First-principles data

r2SCAN predicts that the Σ19 (532)[-111] symmetric tilt grain boundary in fcc Ir has a minimum Ir-Ir distance of 2.52 angstrom.
PBE0-D3(BJ)//ωB97X-D3(BJ) gives the gas-phase dissociative electron attachment e⁻ + Si(allyl)H3 → SiH3 + allyl⁻ (remark: not checked against measurements) a thermodynamic threshold (T = 0 K) of 2.48 eV.